Simulation summary

r²SCAN shifted to the HSE06 gap predicts that BaAlSi4O3N5 (space group Cmc21) has a photon energy at which the direct absorption coefficient reaches 1 μm⁻¹ of 4.86 eV, a computed absorption onset energy minus bandgap of 0.31 eV, a photon energy at which the direct absorption coefficient reaches 10 μm⁻¹ of 6.31 eV, an absorption coefficient at 589 nm from direct transitions of 0.00 per μm and an ideal PCE at 0.5 μm absorber thickness (direct transitions only) of 0.0 %. r2SCAN meta-GGA predicts that π-Cr3Ni2N has a single-crystal elastic constant C11 of 276 GPa, a single-crystal elastic constant C12 of 94.7 GPa and a single-crystal elastic constant C44 of 121 GPa. r2SCAN meta-GGA predicts that Fe13Pt3 (space group Amm2) has an elastic shear modulus of 64.2 GPa, an E-modulus of 173 GPa, a Poisson's ratio of 0.35, a ρ of 10.8 g cm⁻³, a K of 192 GPa and a universal anisotropic index of 2.3. r2SCAN meta-GGA gives Mn2Ni4GaAl (space group P4/mmm) a mean Bader effective charge QB of Mn of 0.59 e, a mean Bader effective charge QB of Ni of -0.79 e, a mean Bader effective charge QB of Ga of 0.19 e and a mean Bader effective charge QB of Al of 1.77 e. r2SCAN meta-GGA gives Pd4Ge (space group Cmmm) a single-crystal elastic constant C44 of 46.9 GPa, a single-crystal elastic constant C55 of 75.0 GPa and a single-crystal elastic constant C66 of 55.1 GPa. r2SCAN meta-GGA gives ScTiS (space group P4/nmm) a R at λ = 450 nm of 40 %, a R at λ = 550 nm of 39 %, a R at λ = 633 nm of 39 % and a R at λ = 650 nm of 40 %. r²SCAN+rVV10 gives Ba2MnHfSe5 (space group Cmc21) a bulk modulus of 43 GPa. r2SCAN meta-GGA gives CaMgPt2Ge2 (space group P-3m1) a single-crystal elastic constant C11 of 203 GPa, a single-crystal elastic constant C12 of 104 GPa, a single-crystal elastic constant C13 of 52.7 GPa, a single-crystal elastic constant C33 of 100 GPa, a single-crystal elastic constant C44 of 28.9 GPa and a single-crystal elastic constant C14 of 8.9 GPa. r²SCAN+rVV10 shifted to the HSE06 gap predicts that KAgSn2Cl6 (space group P1) has a photon energy at which the direct absorption coefficient reaches 1 μm⁻¹ of 3.77 eV, a computed absorption onset energy minus bandgap of 0.01 eV, a photon energy at which the direct absorption coefficient reaches 10 μm⁻¹ of 4.18 eV, an absorption coefficient at 589 nm from direct transitions of 0.00 per μm and an ideal PCE at 0.5 μm absorber thickness (direct transitions only) of 0.3 %. r2SCAN meta-GGA predicts that VP (space group I41md) has a single-crystal elastic constant C11 of 331 GPa, a single-crystal elastic constant C12 of 162 GPa, a single-crystal elastic constant C13 of 112 GPa, a single-crystal elastic constant C33 of 271 GPa, a single-crystal elastic constant C44 of 124 GPa and a single-crystal elastic constant C66 of 191 GPa. r2SCAN meta-GGA gives Nb2Mn3Ge (space group P63/mmc) a bulk modulus of 128 GPa. r2SCAN meta-GGA predicts that Mg3Pd4Au (space group Pmmm) has a single-crystal elastic constant C11 of 144 GPa, a single-crystal elastic constant C12 of 112 GPa, a single-crystal elastic constant C13 of 105 GPa, a single-crystal elastic constant C22 of 182 GPa, a single-crystal elastic constant C23 of 81.2 GPa and a single-crystal elastic constant C33 of 175 GPa. r²SCAN+rVV10 predicts that FrAmCl3 (space group I4/mcm) has a principal EFG component Vzz at the Fr site of -8.55 ×10²¹ V/m² and a ηQ(Fr) of 0.00. r2SCAN meta-GGA predicts that CaRhZn2Ga (space group Imm2) has a DOS at the Fermi level of 0.49 per eV per atom. r2SCAN meta-GGA predicts that CoMn2S4 (space group C2/m) has an ωp of 2.24 eV, an rms band velocity at the Fermi level of 2.94 ×10⁵ m/s, a ρ0λ product of 31.5 ×10⁻¹⁶ Ω m², an ωp,min of 1.56 eV, a Drude plasma energy (maximum over directions) of 2.53 eV and a resistivity–mean free path product along the best axis of 25.1 ×10⁻¹⁶ Ω m². r²SCAN+U predicts that Sr3Fe2O6 (space group R-3c) has an E_above_hull of 61 meV/atom and a ρ of 5.31 g cm⁻³. r²SCAN+rVV10 gives BrF5 (space group Cmc21) an energy offset between the first and second valence bands of 0.54 eV. r2SCAN meta-GGA predicts that MgCu2Zn10 (space group Fmmm) has a mean Bader effective charge QB of Mg of 1.62 e, a mean Bader effective charge QB of Cu of -0.30 e and a mean Bader effective charge QB of Zn of -0.10 e. r2SCAN meta-GGA gives MgPt2Cu (space group Cmmm) a first-neighbor distance r(Mg–Pt) of 2.68 Å and a first-neighbor distance r(Pt–Cu) of 2.68 Å. r2SCAN meta-GGA gives La2Zn2Ga (space group C2/m) a La 5d orbital occupancy per atom of 2.4, a DOS-weighted average of E − EF over occupied La 5d states of -1.68 eV, a La 4f orbital occupancy per atom of 0.1, a DOS-weighted average of E − EF over occupied La 4f states of -1.13 eV, a Zn 3d orbital occupancy per atom of 9.9 and a DOS-weighted average of E − EF over occupied Zn 3d states of -7.25 eV. r2SCAN meta-GGA predicts that Y5In2Bi (space group I4/mcm) has a single-crystal elastic constant C11 of 107 GPa, a single-crystal elastic constant C12 of 24.1 GPa, a single-crystal elastic constant C13 of 50.0 GPa, a single-crystal elastic constant C33 of 64.0 GPa, a single-crystal elastic constant C44 of 44.7 GPa and a single-crystal elastic constant C66 of 27.2 GPa. r2SCAN meta-GGA predicts that TlPbYF6 (space group P42nm) has a volume per atom of 20.3 Å3/atom. r²SCAN with spin–orbit coupling gives La2GeS5 (space group P21/c) a valence-band spin splitting of 0.00 meV, a valence-band spin-splitting strength αv of 0.00 eV Å, an energy separation of the spin-split conduction bands of 0.00 meV and a conduction-band spin-splitting constant α of 0.00 eV Å. r2SCAN meta-GGA gives Ba2RhIrGa6 (space group C2/m) a bulk modulus of 81 GPa. r2SCAN meta-GGA gives Rb4LiCd3F12 (space group Im-3m) an ε2 at 0.5 eV excluding the intraband (Drude) term of 1.0, an ε2 at 0.75 eV excluding the intraband (Drude) term of 0.70, an ε2 at 1 eV excluding the intraband (Drude) term of 1.7, an ε2 at 1.25 eV excluding the intraband (Drude) term of 0.76, an ε2 at 1.5 eV excluding the intraband (Drude) term of 0.46 and an ε2 at 2 eV excluding the intraband (Drude) term of 0.51. r2SCAN meta-GGA gives Sc4Cu3Ga (space group R-3m) a first-neighbor distance r(Sc–Cu) of 2.77 Å and a first-neighbor distance r(Sc–Ga) of 2.85 Å. r²SCAN+U shifted to the HSE06 gap predicts that Sr2NiF8 (space group C2/m) has a static refractive index n(0) of 1.61, an electronic contribution to the dielectric constant of 2.60, a n(589 nm) of 1.65, an optical birefringence (λ → ∞) of 0.082, a birefringence (λ = 589 nm) of 0.102 and an Abbe value of 20. r2SCAN meta-GGA gives TaIrB3 (space group Cmcm) a ⟨V_Bader⟩(Ta) of 11.2 Å3, a ⟨V_Bader⟩(Ir) of 14.4 Å3 and a ⟨V_Bader⟩(B) of 7.3 Å3. r2SCAN meta-GGA predicts that Fe3Ni (space group P2/m) has a single-crystal elastic constant C44 of 95.5 GPa, a single-crystal elastic constant C55 of 69.8 GPa, a single-crystal elastic constant C66 of 66.3 GPa, a single-crystal elastic constant C15 of 0.2 GPa, a single-crystal elastic constant C25 of -23.4 GPa and a single-crystal elastic constant C35 of 30.2 GPa. r2SCAN meta-GGA gives Hf4Nb2In3C3 (space group C2/c) a principal EFG component Vzz at the Nb site of 5.28 ×10²¹ V/m², a ηQ(Nb) of 0.25, an unsigned quadrupole coupling constant (QCC) of Nb of 40.8 MHz and a maximum niobium nuclear quadrupole resonance (NQR) frequency of 6.77 MHz. r²SCAN+U predicts that V2P3O10 (space group P21/m) has a principal EFG component Vzz at the V site of -5.57 ×10²¹ V/m², a ηQ(V) of 0.32, an unsigned quadrupole coupling constant (QCC) of V of 7.01 MHz and a maximum vanadium nuclear quadrupole resonance (NQR) frequency of 1.49 MHz. r²SCAN+rVV10 gives Rb2MnVS4 (space group Fddd) an energy separation to the next valence band of the same spin of 0.00 eV.